Computed values

| Crystal | Case | Functional | Result |
|---|---|---|---|
| cubic diamond (C) | monovacancy next to H in an interstitial position, defect charge -1, total spin 1, approximate point group C3v | PBEsol on HSE06 geometries | net spin on all the C atoms 1.90 electrons; net spin on all the H atoms 0.10 electrons |
| low quartz (SiO2) | C substitutional on O next to a P substitutional on Si, charge state +1, total spin 1, approximate point group C1 | PBEsol on HSE06 geometries | net spin on all the C atoms 1.59 electrons; net spin on all the O atoms 0.31 electrons; net spin on all the P atoms 0.07 electrons; net spin on all the Si atoms 0.03 electrons |